Simulation summary

[LAK on r2SCAN geometries] amorphous In-Ga-O with In:Ga = 1:5, O atom (bonded to 1 In and 2 Ga at 1.81 to 2.30 Å), defect-free, melt-quenched sample 3 (remark: such values missed their lab check; a learned potential made the glass): C_Q(¹⁷O) = 5.27 MHz